gaseous SiH, name: silylidyne radical
functional: ωB97X-D3(BJ)
Hirshfeld charge on Si: 0.11 e
Hirshfeld charge on H: -0.11 e
Hirshfeld N_α − N_β for the Si atom: 0.96
Hirshfeld N_α − N_β for the H atom: 0.04

slab model of the monoclinic Hf0.5Zr0.5O2 (101) surface (P21/c, free-standing, 7 cation layers), Hf and Zr in alternate planes, bare
functional: HSE06 on r2SCAN+rVV10 geometries
remark: not checked against measurements; the k-mesh can miss a band edge
electron affinity from the bulk CBM, averaged over both surfaces: 1.58 eV

aqueous cleavage of the Sn-O bond of Sn(CH3)(OH)2-OSn(OH)2CH3 (a cluster model of a tin-oxo resist) by HF2⁻, 3 further explicit waters, etchant at 1 mol/L, a path on which the metal first binds the new group
functional: B3LYP-D4/C-PCM
remark: this method missed its lab check; the metal has fewer neighbors than in many solids, so may react far more easily than its film; the metal may hold too few waters; ωB97M-V's barriers on metals are below measured ones; forms with a further bridge, which can be much lower, were left out
Gibbs free energy rise ΔG (25 °C, between the two barrier-defining points of ωB97M-V): 26.0 kJ/mol

amorphous In-Ga oxide (In:Ga = 1:1), O atom (of a hydroxyl; neighbours In at 2.18 Å (which has 6 O), In at 2.19 Å (6 O); H at 0.981 Å; 0.98 Å from the defect) at interstitial H (charge +1; as a hydroxyl; nearest metals In at 2.7 Å, In at 2.7 Å, In at 2.7 Å, Ga at 3.0 Å and In at 3.3 Å)
functional: LAK on r2SCAN geometries
remark: such values missed their lab check; a learned potential made the glass
¹⁷O quadrupolar coupling constant C_Q: -5.15 MHz
asymmetry parameter of the nuclear quadrupole interaction: 0.62

Al(dmap)(CH3)2 adsorbed on Cu(111), dmap: 1-dimethylamino-2-propoxide
functional: detailed balance with unit sticking on optB88-vdW//rev-vdW-DF2
remark: the same calculation in rev-vdW-DF2 missed its lab check on binding energies
lg(k_des/s⁻¹) at T = 200 °C: 6.4
lg(k_des/s⁻¹) at T = 300 °C: 8.3
lg(k_des/s⁻¹) at T = 400 °C: 9.7

Si-terminated C54-TiSi2(111) surface with one Si atom at 4.4 Å depth replaced by Ta, axes a < b < c
functional: BEEF-vdW on rescaled rev-vdW-DF2 geometries
remark: the same calculation in rev-vdW-DF2 missed its lab check on pure metals; the clean surface is partly reconstructed
Ta-for-Si substitution energy vs. solid tantalum and silicon: 1.55 eV

[Si(C2H4NO2)(OH)5]2- in aqueous media, octahedral, singlet, ligand bound by 1 amine N; ligand, in any protonation state: glycinate
functional: ωB97M-V/SMD//B3LYP-D4 with no outer waters
Wiberg bond order between silicon and the ligand's amine nitrogen: 0.31
minimum Si–OH Wiberg bond order: 0.55
largest Si–O(hydroxo) Wiberg bond index: 0.58

amorphous InGaZnO4 generated with a cooling rate of 3 K/ps, O atom (bonded to 1 In, 1 Ga and 2 Zn at 1.84 to 2.36 Å), defect-free, quenched sample 4
functional: DFT-r2SCAN
remark: such values missed their lab check; a learned potential made the glass
¹⁷O quadrupolar coupling constant C_Q: -3.87 MHz
asymmetry parameter of the nuclear quadrupole interaction: 0.60

surface formed by adsorbing HCl on bare rutile SnO2(110) at an areal density of 7.0 nm⁻², 1.29 nm² cell
functional: r2SCAN+rVV10
remark: a rebuilt layer, which a real surface needn't reach; from a provisional projection; sensitive to the slab's thickness
mean ICOHP per Cl-Sn bond, added Cl with 1 Sn neighbors: -5.18 eV
average covalent bond order ICOBI between Cl and Sn for newly added Cl bonded to 1 Sn: 0.69

two-atom system of uncharged Ag and Pt in free space, lowest electronic state found, spin-unrestricted
functional: scalar-relativistic ωB97M-V
remark: unlike r2SCAN's
number of excess majority-spin electrons at a distance of 0.45 Å: 3
number of excess majority-spin electrons at a distance of 1.1 Å: 1
number of excess majority-spin electrons at a distance of 1.2 Å: 5

wurtzite gallium nitride, lithium–fluorine complex (Li_{Ga}–F_{N}), in its lowest form at each charge
functional: HSEsol
remark: not checked against measurements
E(+/0) - E_VBM: 0.26 eV
linear pressure coefficient of ε(+1/0) − E_VBM: -11 meV/GPa
d[E_C − ε(+1/0)]/dP: 47 meV/GPa

tetragonal (P42/nmc) Hf0.5Zr0.5O2 co-doped with 12.5 at.% Ga and 12.5 at.% Nb (cation basis), stress-free, one quasi-random Hf12Zr12Ga4Nb4O64 cell
functional: DFT (LDA)
remark: not checked against measurements; the tetragonal cell is distorted, and is tetragonal only on average
orientationally averaged ε_∞: 5.46

gas-phase reaction W(NEtMe)6 → W(NEtMe)5 + NEtMe
functional: a collision-limit estimate on ωB97M-V//PBE0-D3(BJ)
remark: not checked against measurements
maximum possible log10 k∞ at 200 °C, k∞ in s⁻¹: 2.6
maximum possible log10 k∞ at 300 °C, k∞ in s⁻¹: 6.0
maximum possible log10 k∞ at 400 °C, k∞ in s⁻¹: 8.3

amorphous In-Ga-Zn oxide (In:Ga:Zn = 1:3:6), O atom (neighbours Ga at 1.85 Å (which has 4 O), Zn at 1.89 Å (4 O), Zn at 1.94 Å (4 O)), defect-free, quenched sample 3, 1 eV broadening, energy scale calibrated to ZnO's measured peak
functional: LAK with a full core hole on r2SCAN geometries
remark: such values missed their lab check; a learned potential made the glass
oxygen K-edge XAS onset (0.25 Mb cross-section threshold): 532.13 eV
O K-edge XAS intensity-weighted average energy (IWAE, 528–548 eV): 538.81 eV
energy of the 1st of 4 peaks in the oxygen K-edge X-ray absorption spectrum: 534.9 eV
absorption peak position E_peak at the O K edge (peak 2 of 4): 538.0 eV
E_peak (O K-edge absorption, peak 3 of 4): 541.7 eV
position of the 4th of 4 absorption peaks at the O K edge: 546.7 eV

gaseous FeCpH(CO)2⁺, doublet, cation of: dicarbonyl(cyclopentadienyl)hydridoiron
functional: B2GP-PLYP-D3(BJ)//ωB97X-D3(BJ)
electronic energy of the quartet relative to the doublet: 0.60 eV

the reaction HCN* → CH* + N* on Ru(0001) precovered with 9.8 CH per nm², 1.02 nm² cell
functional: harmonic transition-state theory on optB88-vdW//rev-vdW-DF2
remark: the same calculation in rev-vdW-DF2 missed its lab check on clean surfaces' barriers
log10 k_f(200 °C) in s⁻¹: 3.9
log10 k_f(300 °C) in s⁻¹: 5.5
log10 k_f(400 °C) in s⁻¹: 6.6
base-10 logarithm of the per-site reverse rate constant in s⁻¹ at 300 °C and unit coverages: 0.3

unsupported ultrathin film of alpha-phase Ga2O3 (corundum, R-3c) consisting of 10 cation layers parallel to (0001), indexed on a 5.0 × 5.0 × 13.4 Å cell, bare
functional: r2SCAN+rVV10
remark: not checked against measurements
average Bader charge per cation in cation layer 1 from each surface, both sides averaged: 1.91 e
average Bader charge per cation in cation layer 2 from each surface, both sides averaged: 1.98 e
average Bader charge per cation in cation layer 3 from each surface, both sides averaged: 1.97 e
average Bader charge per cation in cation layer 4 from each surface, both sides averaged: 1.98 e
average Bader charge per cation in cation layer 5 from each surface, both sides averaged: 1.98 e

amorphous In-Ga-Zn oxide (In:Ga:Zn = 4:1:1), O atom (bonded to 4 In and 1 Zn; 3.77 Å from the defect) at interstitial H (charge +1; as a hydroxyl; nearest metals In at 2.7 Å, Ga at 2.7 Å, In at 2.7 Å, In at 2.8 Å and In at 2.9 Å)
functional: LAK on r2SCAN geometries
remark: such values missed their lab check; a learned potential made the glass
¹⁷O quadrupolar coupling constant C_Q: 0.69 MHz

TiN(100) (clean surface), reaction Ru(EtCp)(dmpd) → C14H19Ru* + H* (by C-H scission, with the H going to the surface's N; Ru(EtCp)(dmpd) = (2,4-dimethylpentadienyl)(ethylcyclopentadienyl)ruthenium), 1.16 nm² cell
functional: optB88-vdW//r2SCAN+rVV10
remark: not checked against measurements
reaction energy with the products still adsorbed, referenced to the separated reactants: -0.34 eV

amorphous In-Ga-Zn oxide (In:Ga:Zn = 4:2:3), O atom (bonded to 2 In and 1 Ga; 3.70 Å from the defect) at interstitial H (charge +1; as a hydroxyl; nearest metals Zn at 2.3 Å, In at 2.4 Å, Ga at 2.5 Å, Zn at 2.7 Å and In at 3.0 Å)
functional: LAK on r2SCAN geometries
remark: such values missed their lab check; a learned potential made the glass; includes a lasting rearrangement of the glass
¹⁷O quadrupolar coupling constant C_Q: 5.53 MHz

an adlayer of atomic Si on Co/Si-terminated CoSi(100), 1.17 nm² cell
functional: r2SCAN+rVV10//rev-vdW-DF2
remark: not checked against measurements; at best metastable in rev-vdW-DF2; the slab's lower magnetic state isn't used
E_f per adsorbate at 16.2 nm⁻² (average, referenced to SiH4(g) and H2(g)): -0.22 eV

interstitial hydrogen near the interfaces of a Hf0.5Zr0.5O2/SiO2 bilayer dielectric on Si(001), 6.5 Å into the Si from interface 1, the upper (001) face of Si against SiO2, bonded to 2 Si at charge +1, bonded to 1 Si at charge -1
functional: HISS
remark: one site in one model; its depth differs with its charge; the same calculation in HSE06 missed its lab check
effective U for charge state 0: -0.19 eV

model native oxide of Mo: a-MoO3, 4.1 OH nm⁻², reaction OH* + EtOH → OEt* + H2O (EtOH = ethanol), 1.46 nm² cell, gas at 10 Pa
functional: transition-state theory on r2SCAN+rVV10
remark: this method missed its lab check on sticking probabilities; one patch of a glass that a learned potential made
activation energy for reaction out of the adsorbed state from the Arrhenius equation at 250 °C: 0.90 eV
log10 of the pre-exponential factor for the reaction from the adsorbed state in s⁻¹ at 250 °C: 12.6
lg(k/s⁻¹) for the reaction starting from the adsorbed state, 250 °C: 3.9
log10 of the reaction probability per impingement at T = 250 °C: -3.1

c-silicon, lithium at a substitutional site
functional: DD-RSH-CAM
emission linewidth at room temperature for hole capture by the -1 charge state: 0.22 eV